First-principles data

Compound; Space group; Case; Theory; Remark; ΔE relative to the I-42m configuration [meV/atom]
Cu2CdSnTe4; I-4; -; rev-vdW-DF2; doubtful: it includes the strain energy of another functional's geometry; 1.228
ScZn2LiO4; I-4, No. 82; -; rigid-ion Morse (force field); -; -1.504
MgLi2SiS4; Aem2; -; PBEsol+D3; -; 155.5
In4SnSb2Se; C2; -; DFT-HSE06; doubtful: it includes the strain energy of another functional's geometry; 8.534
Cu2HgSnTe4; Ama2; -; BEEF-vdW; -; 11.21
TaRb2FrTe4; P-42c, No. 112; P222 order with 33% unlike pairs; DFT-HSE06; -; 4.903
AlGaCu2S4; Ama2, No. 40; -; WC; doubtful: it includes the strain energy of another functional's geometry; 42.46
Mg2AgAlS4; Aem2; -; SCAN0; doubtful: it includes the strain energy of another functional's geometry; 30.82
AgLi2NaI4; I-4, No. 82; -; HSEsol; doubtful: it includes the strain energy of another functional's geometry; -0.632
NiCoRu2Sr4Si4; Aem2, No. 39; -; optPBE-vdW; doubtful: it includes the strain energy of another functional's geometry; 6.936
ZnHg2CdS4; C2, No. 5; -; DFT-HSE06; -; -0.486
ZnHg3Te4; Pmm2, No. 25; -; HSEsol; doubtful: it includes the strain energy of another functional's geometry; 2.484
Be2CuScTe4; Aem2; -; DFT-r2SCAN; -; -1.080
NaHg2GaS4; C2; -; HSE12s; doubtful: it includes the strain energy of another functional's geometry; 23.98
AlGa2Te4; P1, No. 1; -; WC; doubtful: it includes the strain energy of another functional's geometry; 9.638
MgCu2Cl4; C2, No. 5; -; PBEsol0; doubtful: it includes the strain energy of another functional's geometry; -0.255
HgCu2GeTe4; C2, No. 5; -; PET-MAD-S 1.6 (machine-learned potential); -; 15.36
HgCd3Te4; Pc, No. 7; -; DFT-HSE06; -; -0.393
MgCd3Te4; Amm2; -; PET-OMat-S (machine-learned potential); -; 0.414
CuAg2SbSe4; Amm2, No. 38; -; PET-OMAD-S (machine-learned potential); -; 14.51
HgLi2Br4; I-4, No. 82; -; HISS; doubtful: it includes the strain energy of another functional's geometry; 0.638
SnIn2ZnSb4; Pmm2, No. 25; -; HSEsol; doubtful: it includes the strain energy of another functional's geometry; 21.30
CrCu2Se4; Aem2, No. 39; -; mBEEF; doubtful: it includes the strain energy of another functional's geometry; 116.0
AlZn2CuTe4; C2, No. 5; -; optB86b-vdW; doubtful: it includes the strain energy of another functional's geometry; 0.709